Computed values

Calculations on scission of surface-bound SiH(CH3)2 into surface-bound SiHCH3 and CH3 on Ru(0001) with rev-vdW-DF2 (remark: this method missed its lab check) yield an intrinsic activation energy of the surface step, from the adsorbed reactant of 0.38 eV. With RPBE//rev-vdW-DF2, we obtain for the reaction MoCp(CO)* → Mo(CO)* + (Cp)* on Mo(110) (remark: close to its periodic image, so may depend on the cell's size) an intrinsic activation energy of the surface step, from the adsorbed reactant of 0.94 eV.